compound, space group, functional, remark, calculated band gap [eV]
CsCeSiSe4, P212121, HSE06, -, 3.07
Y2ScAlO6, P21/c, r2SCAN, -, 5.09
C₆H₁₆Cl₄N₄Pt, "P2₁/c, monoclinic", r²SCAN+rVV10, -, 2.05
Cu2AuSbSe4, I-42m, HSE06, -, 0.00
Er₂H₂I₃Cl, "P3m1, trigonal", r²SCAN+rVV10, 4f levels left out, 3.49
Eu(NH₃)(BH₄)₂, "Pnma, orthorhombic", HSE06, -, 3.71
Cs₂AgPbF₆, "Fm3̄m, cubic", r2SCAN, -, 0.00
Ni₃Cu₁₃, "Amm2, orthorhombic", r2SCAN, -, 0.00
Cs2K2BeAs2, R-3m, HSE06, -, 1.74
PaPuN₂Se, "I4mm, tetragonal", HSE06, -, 1.56
Ba₂CeGaS₅, "Cmc2₁, orthorhombic", HSE06, -, 2.11
Li4Sr3As2P2, Immm, HSE06, -, 0.64
C₁₄H₁₇N₃O₂, "P1̄, triclinic", HSE06, -, 3.58
VMoB, "Pnma, orthorhombic", r2SCAN, -, 0.00
K4CeDy3S8, R-3m, HSE06, 4f levels left out, 2.81
Nb₃Mo₅, "Imm2, orthorhombic", r2SCAN, -, 0.00
Ba₂PuSbO₆, "I4/m, tetragonal", HSE06, -, 2.68
NaGeP, "R3m, rhombohedral", HSE06, -, 1.15
Li₆NBrCl₂, "C2/m, monoclinic", r2SCAN, -, 3.03
Tl₃Pu₂VSe₆, "C2/m, monoclinic", HSE06, -, 0.78
Sr₆MgZn₂, "Immm, orthorhombic", r2SCAN, -, 0.00
RbLuO₂, "R3̄m, rhombohedral", HSE06, -, 5.02
Tl₂Al₂Sb₂O₇, "P3̄m1, trigonal", HSE06, -, 4.07
K₃NaCr₂Br₉, "P3̄m1, trigonal", HSE06, -, 0.43